Crystal & Symmetry & Functional & Result \\
\hline
Ba$_2$Pd$_2$Sb & C2/c & r2SCAN+rVV10 & shortest Pd–Sb bond length 2.81 angstrom; shortest Ba–Pd bond length 3.20 angstrom \\
LaFe$_2$SiP & I4mm & r²SCAN & V/N 16.6 Å³/atom \\
Sr2YFe3O8 & P4/mmm & r2SCAN+U & m*$_{DOS}$ (electrons) 3.2 m_e; effective density of states in the conduction band at 300 K 1.5e+20 cm⁻³; spacing of the two lowest conduction bands in the spin channel of the CBM 0.22 eV; valence-band hole effective mass 0.68 m_e; m*$_{DOS}$,h 2.2 m_e; valence-band effective DOS at 300 K 8.2e+19 cm⁻³ \\
HfPN3 & C2/c & r²SCAN & average net Bader charge per Hf atom 2.53 e; average net Bader charge per P atom 3.58 e; average net Bader charge per N atom -2.04 e \\
Pt2FeAl & P4/mmm & r²SCAN & V/N 14.1 Å³/atom \\
Ti$_3$NiPd$_3$As$_4$ & Pm & r²SCAN & Drude plasma frequency 0.96 eV; √⟨v_F²⟩ 1.83 ×10⁵ m/s; product of resistivity and mean free path 106 ×10⁻¹⁶ Ω m²; minimum plasma frequency 0.70 eV; ħω_p (max) 1.12 eV; product of resistivity and electron mean free path along the most favourable axis 84.1 ×10⁻¹⁶ Ω m² \\
C$_6$H$_8$Na$_2$O$_{11}$S$_2$ & P$\bar{1}$ & r2SCAN+rVV10 & H 1s electron count per atom (filled states) 0.4; VBM-referenced center of mass of the occupied H 1s partial DOS -8.03 eV; C 2p electron count per atom (filled states) 2.6; VBM-referenced center of mass of the occupied C 2p partial DOS -5.62 eV; O 2p electron count per atom (filled states) 4.8; VBM-referenced center of mass of the occupied O 2p partial DOS -4.63 eV \\
Ca$_2$Zn$_2$P$_3$ & C2/m & r²SCAN & band gap pressure coefficient -9.3 meV/GPa; calculated volume deformation potential of the band gap a$_V$ 0.64 eV; calculated slope of the minimum direct gap vs. ln(V/V$_0$) 0.60 eV; bulk modulus (K) 68.3 GPa \\